Simulation summary

1. the aqueous oxidation of the Si-Si bond of SiH2F-SiH3 (a cluster model of silicon) by H2SO5, 3 further explicit waters, etchant at 1 mol/L, its parts already together, an alternative to the lowest path found, one-step oxidation: r²SCAN-D4/SMD//B3LYP-D4 (remark: this method missed its lab check) Gibbs free energy barrier at 25 °C (largest rise from the reactants or any preceding minimum) 50.4 kJ/mol